DFT results

formula & symmetry & theory & result \\
\hline
Ba8Bi4O17 & Cm & r2SCAN shifted to the HSE06 gap & refractive index along the b axis at 589 nm 2.34; refractive index (589 nm, 15° from c) 2.56; refractive index for 589 nm light polarised at an angle of 32° to the a-axis 2.55 \\
Fe₁₄CoSi & Cmmm, No. 65 & r2SCAN meta-GGA & logarithmic derivative of the magnetic moment with respect to volume 0.62; bulk modulus of elasticity 177 GPa \\
C₁₂H₁₀MgO₅S & C2/c, No. 15 & r2SCAN+rVV10 shifted to the HSE06 gap & long-wavelength refractive index 1.74; electronic contribution to the dielectric constant 3.02; refractive index at 589 nm 1.79; long-wavelength Δn 0.157; optical anisotropy Δn (589 nm) 0.188; Abbe number V_d 18 \\
spinel CuFeRh4S8 & F-43m & r2SCAN shifted to the HSE06 gap & direct absorption coefficient at 589 nm 42 per μm; ideal solar cell efficiency η (thickness L = 0.5 μm, direct absorption) 32.2 % \\